First-principles data

r2SCAN with a full core hole run on amorphous InGaO_x (In/Ga = 2/1), O atom (neighbours In at 2.09 Å (which has 5 O), In at 2.11 Å (6 O), In at 2.28 Å (6 O), In at 2.46 Å (6 O)), quenched, defect-free, sample ID 6, 1 eV broadening applied, energy calibrant: measured ZnO peak (remark: not checked against measurements; a learned potential made the glass) finished: peak cross-section of the O K-edge absorption (1st of 4 peaks) = 1.20 Mb, peak cross-section of the O K-edge absorption (2nd of 4 peaks) = 0.66 Mb, peak cross-section of the O K-edge absorption (3rd of 4 peaks) = 0.68 Mb, peak cross-section of the O K-edge absorption (4th of 4 peaks) = 0.46 Mb
r2SCAN on r2SCAN+rVV10 geometries run on bare, unpassivated (001) surface of the C54 polymorph of TiSi2, surface Si atom (bonded to 3 Si and 4 Ti, and to Si of the adsorbate; 0.1 Å above the adsorbate-free surface's top heavy atom) beside reacted SiMeCl3 (split into CH3Cl2Si (on Si and Ti) and Cl (on Ti)), surface concentration Γ = 0.64 nm⁻² (remark: the thin slab distorts; the surface is metastable, as it has a lower form; other products may be lower) finished: Bader charge of Si (ground state) = -0.18 e, Bader charge of Si (with the core hole, counting its charge) = -1.03 e